Simulation summary

Compound  Case  Functional  Remark  lg(k_des/s⁻¹) at T = 200 °C  lg(k_des/s⁻¹) at T = 300 °C  lg(k_des/s⁻¹) at T = 400 °C
Ni(tmeda)Cl2 adsorbed on Si-terminated NiSi2(111)  tmeda: tetramethylethylenediamine  detailed balance with unit sticking on optB88-vdW//rev-vdW-DF2  the same calculation in rev-vdW-DF2 missed its lab check on binding energies; some starts fell apart, so it may be short-lived  -1.2  1.9  4.0